Simulation summary

Compound, Space group, Functional, Remark, Result
cubic SrF2(111)/γ-Ca2GeO4(101) stack, -, r2SCAN+rVV10, -, interfacial work of separation 0.814 J/m^2; minimum interfacial distance 2.17 angstrom; interface dipole (ID) 1.42 eV
monoclinic HgCdO2(100) grown on tetragonal SnO2(110), -, r2SCAN+rVV10 with HSE06 band edges, -, band offset VBM(HgCdO2) − VBM(SnO2) 1.92 eV; band offset CBM(HgCdO2) − CBM(SnO2) 0.914 eV
CuAu-I-type MnPt(101)/hexagonal AlN(11-20) stack, -, r2SCAN+rVV10, this method failed a lab check: work of separation, interfacial work of separation 2.18 J/m^2
Ta2N3F (001) surface, C2/m, r2SCAN, -, VBM depth below vacuum 6.84 eV